Calculated properties

crystal, space group, functional, result
Y4SiTe3, Cmmm, r2SCAN+rVV10, mean Bader charge (Y) 1.68 e; mean Bader charge (Si) -2.27 e; mean Bader charge (Te) -1.49 e
rhombohedral Mo-Cr-Fe compound Mo2CrFe3, R-3m, r2SCAN, field gradient Vzz (Mo) 0.82 ×10²¹ V/m²; field gradient's asymmetry (Mo) 0.00; quadrupole coupling size (Mo) 0.435 MHz; highest NQR line (Mo) 0.130 MHz; field gradient Vzz (Cr) -0.83 ×10²¹ V/m²; field gradient's asymmetry (Cr) 0.00
cubic Mn-Ti-Ga compound Mn2TiGa, Fm-3m, r2SCAN, elastic constant (C11) 124 GPa; elastic constant (C12) 66.7 GPa; elastic constant (C44) 90.8 GPa
hexagonal Laves phase Os2Lu, -, r2SCAN, "electrons per atom (filled shells, Lu 5d) 2.2; band centre from the Fermi level (filled shells, Lu 5d) -2.89 eV; electrons per atom (filled shells, Lu 4f) 14; band centre from the Fermi level (filled shells, Lu 4f) -4.35 eV; electrons per atom (filled shells, Os 5d) 6.9; band centre from the Fermi level (filled shells, Os 5d) -3.20 eV"
rhombohedral Ag2ReCl6 (silver rhenium chloride), R-3, r2SCAN+rVV10, electron density of states mass 4.1 m_e; effective density of conduction states at 300 K 2.1e+20 per cm³; distance to the next conduction band of its spin 0.09 eV; hole mass 2.3 m_e; hole density of states mass 2.9 m_e; effective density of valence states at 300 K 1.3e+20 per cm³
monoclinic C18H16N6, P21/c, r2SCAN + SOC, valence spin splitting 0.00 meV; valence spin splitting coefficient α 0.00 eV Å; conduction spin splitting 0.00 meV; conduction spin splitting coefficient α 0.00 eV Å
orthorhombic Ba-Bi compound BaBi5, Cmmm, r2SCAN+rVV10, states at Fermi level with spin-orbit coupling 0.60 per eV per atom
triclinic C14H14F2N2NiO10S2, P-1, r2SCAN+rVV10, elastic constant (C44) 3.6 GPa; elastic constant (C55) 13.4 GPa; elastic constant (C66) 4.8 GPa; elastic constant (C14) 1.0 GPa; elastic constant (C15) -3.6 GPa; elastic constant (C16) 0.6 GPa
orthorhombic Al2AgOCl5, Pbca, r2SCAN shifted to the HSE06 gap, refractive index at long wavelengths 1.64; electronic permittivity 2.69; refractive index at 589 nm 1.66; birefringence at long wavelengths 0.013; birefringence at 589 nm 0.014; Abbe number 48
orthorhombic Rh-Zn compound RhZn5, Immm, r2SCAN, mean Bader basin volume (Rh) 17.8 Å³; mean Bader basin volume (Zn) 12.7 Å³
orthorhombic Ba-Pd-Ag compound BaPd5Ag7, Imm2, r2SCAN, nearest neighbours (Pd–Pd) 2.71 Å; nearest neighbours (Pd–Ag) 2.72 Å; nearest neighbours (Ag–Ag) 2.76 Å; nearest neighbours (Ba–Ag) 3.25 Å
tetragonal PaMnFeP2 (protactinium manganese iron phosphide), I-4m2, r2SCAN, unscreened plasma energy of free electrons 1.64 eV; least unscreened plasma energy over polarisations 1.50 eV; lowest plasmon 19.05 eV; sunlight absorbed by an opaque piece 46 %; daylight through a 10 nm film 16 %; width of hyperbolic range 0.00 eV